Computed values

A Zn atom (bonded to 5 O; 3.52 Å from the defect) at interstitial H (charge -1; as H on metal; nearest metals Zn at 1.7 Å, In at 1.8 Å, Ga at 2.9 Å, Zn at 3.0 Å and In at 3.2 Å) in amorphous-phase InGaZnO₄ was studied in r²SCAN (remark: such values missed their lab check; a learned potential made the glass; usually not the lowest form at this charge; includes a lasting rearrangement of the glass), where its ⁶⁷Zn quadrupolar coupling constant C_Q equals 12.3 MHz and its quadrupole asymmetry parameter η equals 0.58.
Within BEEF-vdW on rev-vdW-DF2 geometries, an ordered monolayer of the aminosilane C16H37NSi (O-H* + R-SiMe2(NMe2) → O-SiMe2R* + HNMe2, R = dodecyl) on (101) surface of α-cristobalite SiO₂ with a single-silanol density of 4.9 nm⁻² (areal density 2.45 nm⁻², 2-molecule supercell) (remark: not checked against measurements) is found to have a SAM formation energy per molecule vs the unfunctionalized surface and gas-phase precursor (negative if exothermic) of -1.50 eV.
Within r²SCAN+rVV10, the reaction C3H7Cl2Si* + H* → C3H8 + Cl2Si* at a full inhibitor layer of trichloro(propyl)silane (bound by Si(nPr)Cl3 + H* → SiC3H7Cl2* + HCl; 2.5 per nm²) on amorphous HfO2 with 6.7 OH per nm² (1.19 nm² cell) (remark: this method missed its lab check on layers' densities and losses; a lower path may exist; one patch of a glass that a learned potential made) is found to have an Ea of 2.43 eV.